First-principles data

Task: estimate the HSE06 result for the complex formed by a vacancy on the Zn sublattice and H in an interstitial position in zincite (zinc oxide) (charge 0, spin 1/2, about C1 symmetry, nucleus: Zn with 4 O at 1.94 to 2.00 Å, 2.0 Å from the atom with the most spin, the lower in isotropic coupling's size of 2 such) (remark: the isotropic part lacks core polarization).
Answer: principal ⁶⁷Zn hyperfine value (smallest in size) -15.5 MHz, principal ⁶⁷Zn hyperfine value (middle in size) -17.1 MHz and principal ⁶⁷Zn hyperfine value (largest in size) -21.3 MHz